Computed values

r2SCAN+rVV10 predicts that rhombohedral Bi2SbSn4 (R-3m, #166) has a plasma frequency of 6.20 eV, a rms Fermi velocity of 11.2 ×10⁵ m/s, a resistivity times mean free path of 15.4 ×10⁻¹⁶ Ω m², a lowest plasma frequency of 5.07 eV, a highest plasma frequency of 6.69 eV and a resistivity times mean free path along best axis of 13.5 ×10⁻¹⁶ Ω m².
r2SCAN gives cubic FeGeV6 (Pm-3, #200) a formation energy of -0.2 eV/atom.
r2SCAN predicts that tetragonal B2Ir2La3N3 (I4/mmm, #139) has a states at the Fermi level per eV per atom of its element (La 5d) of 0.27, a states at the Fermi level per eV per atom of its element (La 4f) of 0.037, a states at the Fermi level per eV per atom of its element (Ir 5d) of 0.36, a states at the Fermi level per eV per atom of its element (B 2p) of 0.26 and a states at the Fermi level per eV per atom of its element (N 2p) of 0.068.
r2SCAN+rVV10 predicts that monoclinic Cr2K3Te6U (C2/m, #12) has an energy above hull of 29 meV/atom, a cohesive energy of 3.53 eV/atom, a density of 5.37 g/cm³ and a formation energy with spin-orbit coupling of -0.918 eV/atom.
HSE06 gives orthorhombic AsErSe (Pnma, #62) (remark: 4f levels left out) a calculated band gap of 0.0 eV.
r2SCAN gives SrHfO3 (R-3c) a density of 7.61 g/cm³. In experiments on SrHfO3 (orthorhombic perovskite, Pnma), the density is 7.6 g/cm³.
r2SCAN+U gives tetragonal EuMnO4Sr (I4mm, #107) a width of hyperbolic range of 0.66 eV and a mean interband ε2 from 800 to 2500 nm of 1.4.
r2SCAN+rVV10 gives orthorhombic AsBa2InTe5 (Cmc21, #36) a formation energy of -1.1 eV/atom.
HSE06 predicts that monoclinic F6H2Mg (C2/c, #15) has a calculated band gap of 6.8 eV.
r2SCAN predicts that cubic Cr3NRu (Pm-3m, #221) has a log moment slope with log volume of 2.00 and a hydrostatic bulk modulus of 161 GPa.
r2SCAN predicts that Rh2MoGa (P4/mmm) (remark: metallic, and in good metals electrons carry most of the heat) has a bulk over shear modulus of 2.01, a longitudinal sound speed of 6.17 km/s, a transverse sound speed of 3.38 km/s, a mean sound speed of 3.76 km/s, a Debye temperature of 465 K and a minimum lattice thermal conductivity of 1.2 W/(m K).
r2SCAN predicts that Zr2Ni3 (Fdd2) has a states at the Fermi level per eV per atom of its element (Zr 4d) of 0.77 and a states at the Fermi level per eV per atom of its element (Ni 3d) of 0.37.